Calculated properties

We ran optB86b-vdW on RuCu (Pm3̄m, No. 221) and found that its heat of formation is 0.46 eV per atom.

We ran BLYP on Sr3VN3 (Cmcm) (remark: doubtful: it includes the strain energy of another functional's geometry) and found that its heat of formation is -1.29 eV per atom.

We ran SevenNet-l3i5 (machine-learned potential) on Fe₃Pt₈ (C2/m, No. 12) and found that its heat of formation is -0.14 eV per atom.

We ran DFT-PBEsol on Lu₂AlSi₂ (Immm, No. 71) and found that its heat of formation is -0.75 eV per atom.

We ran r²SCAN+D3(BJ) on Hf3VS2Se6 (P3m1) and found that its heat of formation is -1.41 eV per atom.

When Ta₂Ir₅Co (Amm2, No. 38) is calculated with DFT-r2SCAN, the heat of formation is -0.62 eV per atom.

We ran PET-OMat-S (machine-learned potential) on In₂Ga₃Al₃N₈ (P3m1, No. 156) and found that its heat of formation is -0.65 eV per atom.

When Pt₇Al (Fm3̄m, No. 225) is calculated with DFT (LDA) (remark: doubtful: it includes the strain energy of another functional's geometry), the heat of formation is -0.33 eV per atom.

We ran DFT (LDA) on SrIn (R3̄m, No. 166) (initial symmetry R3̄m) (remark: doubtful: it includes the strain energy of another functional's geometry) and found that its heat of formation is -0.37 eV per atom.

When VCo (P4/nmm) is calculated with DFT-PBEsol, the heat of formation is -0.09 eV per atom.

We ran SevenNet-0 (machine-learned potential) on PdTa₂Se₆ (C2/m, No. 12) (remark: doubtful: it includes the strain energy of another functional's geometry) and found that its heat of formation is -0.62 eV per atom.

When SrYAuS₃ (Cmcm, No. 63) is calculated with DFT-r2SCAN, the heat of formation is -1.80 eV per atom.

We ran DFT-PBEsol on Mg₂RhCuO₆ (R3, No. 146) and found that its heat of formation is -1.43 eV per atom.

We ran DFT-PBEsol on SrCuPb (P6₃/mmc, No. 194) and found that its heat of formation is -0.25 eV per atom.

We ran DFT-r2SCAN on Rb2PbBr4 (C2/m) and found that its heat of formation is -1.72 eV per atom.

We ran DFT-PBEsol on ScGaBr6 (Fm-3m) and found that its heat of formation is -1.16 eV per atom.